rhombohedral polonium, (101̄1) face, 13.1 Å film; HSE12; computed energy band gap: 0.00 eV; vs expt.: bulk Po (β, simple rhombohedral, R-3m): band gap 0 eV (metallic, no gap)
In2SbAsS6Se2 (P1); SCAN0; computed energy band gap: 3.70 eV
MoGeSi (P4/nmm); hybrid DFT (HSE06); computed energy band gap: 0.00 eV
In₆GaSn₂ (C2/m), (100) face, 6.2 Å film; optB88-vdW; computed energy band gap: 0.00 eV
SrLaPt₂P₂ (P3̄m1); DFT (r2SCAN); computed energy band gap: 0.00 eV
Hf2Cu2GeSiBi2 (P-4m2); hybrid DFT (HSE06); computed energy band gap: 0.00 eV
ordered Rb₀.₅Na₂.₅As (Immm), (010) face, 4.5 Å film; DFT-PBEsol; computed energy band gap: 0.40 eV
Ba8Ca (I4/mmm); hybrid DFT (HSE06); computed energy band gap: 0.00 eV
Hf₅PtZn₄ (P4/mmm), (101) face, 6.5 Å film; r2SCAN+D3(BJ)-ATM+SOC; computed energy band gap: 0.00 eV
yttrium fluoride (YF₃) (P3̄c1), (0001) face, 10.4 Å film; r2SCAN+SOC; computed energy band gap: 8.15 eV
CdHgZnSe₃ (Cm); optB86b-vdW (remark: doubtful: the gap is so narrow that the bands may be crossed or inverted); computed energy band gap: 0.04 eV
Rb₂HgGeSe₄ (I4̄), (100) face, 3.9 Å film; hybrid DFT (HSE06); computed energy band gap: 2.33 eV
HfZrVS6 (P312), sheet, 1 layer; PBEsol+DMFT; computed energy band gap: 0.00 eV
magnesium titanate (MgTiO₃) (P1̄), (100) face, 5.0 Å film; HISS; computed energy band gap: 5.99 eV; vs expt.: bulk MgTiO3 (geikielite, R-3): band gap 3.7 eV
Hf₃CoGe₂ (Pnma), (100) face, 15.8 Å film; hybrid DFT (HSE06); computed energy band gap: 0.00 eV
Pd₃CuGa₂ (P4/mmm), (101) face, 11.7 Å film; hybrid DFT (HSE06); computed energy band gap: 0.00 eV